Simulation summary

Compound  Case  Functional  Remark  Result
amorphous HfO2 with 6.7 OH per nm²  (cyclopentadienyl)trimethoxohafnium adsorbed on a full inhibitor layer of aniline (bound by aniline + OH* → C6H6N* + H2O; 4.2 per nm²), less one molecule per cell,, 1.19 nm² cell  transition-state theory on ωB97M-V//r2SCAN+rVV10  not checked against measurements; it binds more strongly between the inhibitors; one patch of a glass that a learned potential made; rates may be too high at low temperature; with estimated vibrations  Arrhenius activation energy E_a,des for desorption of the intact molecule, T = 250 °C 1.02 eV; log10 k_des (k_des in s⁻¹) for desorption of the intact molecule at 150 °C 6.1; log10 k_des (k_des in s⁻¹) for desorption of the intact molecule at 250 °C 8.5; log10 k_des (k_des in s⁻¹) for desorption of the intact molecule at 350 °C 10.1
amorphous SiO2 with 4.1 OH per nm², carrying the product of O-H* + Ru(cymene)(chd) → O-Ru(cymene)(chd·H)*  reaction Ru(cymene)(chd·H)* + H2 → Ru(chd·H)(H2)* + cymene (with further changes of bonds), 1.45 nm² cell, gas at 10 Pa  transition-state theory on HSE06-D3(BJ)//r2SCAN+rVV10  not checked against measurements; one patch of a glass that a learned potential made; other bonds change too; the precursor's own reaction is doubtful; the slab has a lower form; with estimated vibrations  −k_B d ln k_des/d(1/T) of the gaseous product at 250 °C 0.89 eV; 250 °C desorption rate constant of the gaseous product, as log10(k/s⁻¹) 9.0
pristine TiN(100)  tricarbonyl(cycloheptatriene)molybdenum adsorbed on a full inhibitor layer of bis(dimethylamino)dimethylsilane (bound by SiMe2(NMe2)2 → SiC4H12N* + C2H6N*; 1.1 per nm²), less one molecule per cell,, simulation cell cross-section 1.78 nm²  transition-state theory on rev-vdW-DF2//r2SCAN+rVV10  not checked against measurements; with estimated vibrations  Arrhenius activation energy E_a,des for desorption of the intact molecule, T = 250 °C 1.62 eV; log10 k_des (k_des in s⁻¹) for desorption of the intact molecule at 150 °C 0.9; log10 k_des (k_des in s⁻¹) for desorption of the intact molecule at 250 °C 4.6; log10 k_des (k_des in s⁻¹) for desorption of the intact molecule at 350 °C 7.1
bare W(110)  W(CO)6 adsorbed on a full inhibitor layer of aniline (bound by aniline → C6H6N* + ½ H2; 2.7 per nm²), less one molecule per cell,, 1.48 nm² cell  transition-state theory on optB88-vdW//r2SCAN+rVV10  not checked against measurements; with estimated vibrations  log10 k_des (k_des in s⁻¹) for desorption of the intact molecule at 150 °C 11.6
clean Cu(111)  reaction C7H5O2* → C7H5O* + O* at a full inhibitor layer of benzoic acid (bound by PhCOOH → C7H5O2* + ½ H2; 5.4 per nm²), simulation cell cross-section 1.48 nm²  optB88-vdW//r2SCAN+rVV10  r2SCAN+rVV10 missed its lab check on layers' densities and losses; other bonds change too  kinetic barrier 2.38 eV
clean Ru(0001)  methoxo(methyl)bis(methylcyclopentadienyl)hafnium adsorbed, simulation cell cross-section 1.01 nm²  transition-state theory on r2SCAN+rVV10  crowded by its periodic images; the adsorbed molecule has a nearly broken bond  Arrhenius activation energy E_a,des for desorption of the intact molecule, T = 250 °C 2.54 eV; log10 of the pre-exponential factor for molecular desorption in s⁻¹ at 250 °C 21.5; log10 k_des (k_des in s⁻¹) for desorption of the intact molecule at 150 °C -8.8; log10 k_des (k_des in s⁻¹) for desorption of the intact molecule at 250 °C -3.0; log10 k_des (k_des in s⁻¹) for desorption of the intact molecule at 350 °C 1.0; log10 k_des (k_des in s⁻¹) for desorption of the intact molecule at 450 °C 3.8